DFT results

Within r2SCAN+U, Ti7MgK3O16 (P1) is found to have a magnetisation μ_0M of 0.032 T. Au2Co2Zr5 (Cmce) was studied in r2SCAN, where its Im ε_inter at ħω = 0.5 eV equals 82, its Im ε_inter at ħω = 0.75 eV equals 61, its Im ε_inter at ħω = 1 eV equals 43, its Im ε_inter at ħω = 1.25 eV equals 34, its Im ε_inter at ħω = 1.5 eV equals 33 and its Im ε_inter at ħω = 2 eV equals 24. Within r2SCAN, Sr2PtIn2 (C2/m) is found to have a plasma frequency of 3.40 eV, a root-mean-square Fermi velocity of 4.87 ×10⁵ m/s, a ρλ of 22.5 ×10⁻¹⁶ Ω m², a plasma frequency along the direction where it is lowest of 1.95 eV, a largest principal plasma frequency of 4.67 eV and a ρλ product along the best axis of 12.6 ×10⁻¹⁶ Ω m². TiTl3F6 (Immm) was studied in r2SCAN+U, where its mean Tl Bader volume equals 31.1 Å3, its mean Ti Bader volume equals 8.0 Å3 and its mean F Bader volume equals 15.7 Å3.